DFT-r2SCAN gives F$_{6}$HgRbSc (P312) a volume of 19 Å³/atom.
rVV10 gives Sn4S6TeSe (Pm) a volume of 26 Å³/atom.